Simulation summary

With r²SCAN+rVV10, we obtain for the reaction O-H* + SiH3(NiPr2) → O-SiH2(NiPr2)* + H2 (first ligand exchange) on amorphous SiO$_{2}$ with 4.1 × 10¹⁴ OH groups/cm² (1.45 nm² cell) (remark: not checked against measurements; one patch of a glass that a learned potential made) an adsorption energy before reaction (negative if bound) of -1.15 eV.

With ωB97M-V//r²SCAN+rVV10, we obtain for the ligand transfer F* + AlCl(CH3)2 → CH3* + AlFCl(CH3), which hands CH3 to a top Al atom (originally bonded to 2 O and 2 F; already with 1 CH3 in place of as many F) on fluorinated α-Al$_{2}$O$_{3}$(0001) with 10.2 F/nm² (1.37 nm² cell) (remark: not checked against measurements; the starting surface has a lower form) an adsorption energy before reaction (negative if bound) of -1.68 eV and a reaction energy (from the separated reactants to the adsorbed products, before desorption) of -0.38 eV.

With RPBE//r²SCAN+rVV10, we obtain for the reaction O-H* + Ti(OiPr)4 → O-Ti(OiPr)3* + iPrOH (first ligand exchange) on hydroxylated ZnO (wurtzite) (0001), 5.6 bridging OH/nm^2 (1.08 nm² cell) (remark: not checked against measurements; the polar slab has an unscreened field) an adsorption energy before reaction (negative if bound) of 0.82 eV, a reaction energy (from the separated reactants to the separated products) of -0.04 eV, a reaction energy (from the separated reactants to the adsorbed products, before desorption) of 0.70 eV and a desorption energy of the gaseous product of -0.74 eV.

With r²SCAN+rVV10, we obtain for the reaction O-H* + Ti(OiPr)4 → O-Ti(OiPr)3* + iPrOH (first ligand exchange) on hydroxylated bixbyite In$_{2}$O$_{3}$(111), OH_br density = 3.4 nm⁻² (br = bridging) (1.78 nm² cell) (remark: not checked against measurements; a more strongly bound state lies off this path) an adsorption energy before reaction (negative if bound) of -2.38 eV.

With rev-vdW-DF2//r²SCAN+rVV10, we obtain for the reaction CCTBA → CO* + C11H10Co2O5* (dissociative adsorption) on W(110) clean surface (1.13 nm² cell) (remark: not checked against measurements; a bond of the adsorbed molecule has already changed) an adsorption energy before reaction (negative if bound) of -7.70 eV.

With RPBE//r²SCAN+rVV10, we obtain for the ligand transfer F* + HBr → Br* + HF, which hands Br to the added Zr atom (originally bonded to 6 F) on β-ZrF$_{4}$(100) slab with one ZrF$_{4}$ unit added (1.54 nm² cell) (remark: not checked against measurements) an adsorption energy before reaction (negative if bound) of 0.01 eV, a reaction energy (from the separated reactants to the separated products) of 0.40 eV, a reaction energy (from the separated reactants to the adsorbed products, before desorption) of 0.27 eV and a desorption energy of the gaseous product of 0.13 eV.

Calculations on the ligand transfer F* + HCl → Cl* + HF, which hands Cl to a top Y atom (originally bonded to 8 F) on YF3(010) (1.66 nm² cell) with ωB97M-V//r²SCAN+rVV10 (remark: not checked against measurements) yield an adsorption energy before reaction (negative if bound) of -0.44 eV, a reaction energy (from the separated reactants to the separated products) of 0.08 eV, a reaction energy (from the separated reactants to the adsorbed products, before desorption) of -0.33 eV and a desorption energy of the gaseous product of 0.41 eV.

With rev-vdW-DF2//r²SCAN+rVV10, we obtain for the reaction OH* + H2S → SH* + H2O (surface group's replacement) on hydroxylated β-Ga$_{2}$O$_{3}$(010) with a terminal-OH coverage of 5.8 per nm² and a bridging-OH coverage of 5.8 per nm² (1.37 nm² cell) (remark: not checked against measurements) an adsorption energy before reaction (negative if bound) of -0.51 eV, a reaction energy (from the separated reactants to the separated products) of -0.15 eV, a reaction energy (from the separated reactants to the adsorbed products, before desorption) of -0.56 eV and a desorption energy of the gaseous product of 0.41 eV.

Calculations on the etch step (*N)2(*NH)SiF + HCl(g) → (*N)2SiClF···*NH2 (HCl adding across the Si-N back bond (to *NH)) on β-Si$_{3}$N$_{4}$(0001) (OH: 6.0 nm⁻², NH: 6.0 nm⁻²) (1.50 nm² cell) with r²SCAN+rVV10 (remark: not checked against measurements; the surface is metastable, as it has a lower form) yield an adsorption energy before reaction (negative if bound) of -0.38 eV.

With ωB97M-V//r²SCAN+rVV10, we obtain for the reaction GeH3SiH3(g) + H* → SiH3* + GeH4(g) (exchange with a surface group; the two bonds swap partners) at a surface Ge atom on H/Ge(110) (1.36 nm² cell) (remark: not checked against measurements) an adsorption energy before reaction (negative if bound) of -0.29 eV, a reaction energy (from the separated reactants to the separated products) of -0.25 eV, a reaction energy (from the separated reactants to the adsorbed products, before desorption) of -0.44 eV and a desorption energy of the gaseous product of 0.20 eV.

Calculations on the reaction CH3(g) + H* → CH4(g) (abstraction by a radical) at a surface N atom on AlN(000$\bar{1}$) covered with H (H on three top atoms in four, 1.00 nm² cell) with RPBE//r²SCAN+rVV10 (remark: not checked against measurements) yield an adsorption energy before reaction (negative if bound) of 0.03 eV, a reaction energy (from the separated reactants to the separated products) of -0.13 eV, a reaction energy (from the separated reactants to the adsorbed products, before desorption) of -0.05 eV and a desorption energy of the gaseous product of -0.07 eV.

Calculations on the ligand transfer F* + SOCl2 → Cl* + SOFCl, which hands Cl to a top Li atom (originally bonded to 5 F) on LiF(100) slab (1.18 nm² cell) with RPBE//r²SCAN+rVV10 (remark: not checked against measurements) yield an adsorption energy before reaction (negative if bound) of 0.21 eV, a reaction energy (from the separated reactants to the separated products) of 0.46 eV, a reaction energy (from the separated reactants to the adsorbed products, before desorption) of 0.60 eV and a desorption energy of the gaseous product of -0.14 eV.